Computed values

HSE06 predicts that As on N's site next to Li on Ga's site in wurtzite GaN in P63mc (charge +1, spin 1/2, about C1 symmetry, nucleus: Ga with 4 N at 1.90 to 1.97 Å, 3.22 Å from the atom with the most spin) (remark: a lower, rearranged state exists; the isotropic part lacks core polarization) has a smallest-magnitude principal value of the ⁶⁹Ga hyperfine tensor of -22.6 MHz, a ⁶⁹Ga principal hyperfine coupling constant (second largest in magnitude) of -23.2 MHz and a largest-magnitude principal value of the ⁶⁹Ga hyperfine tensor of -24.6 MHz.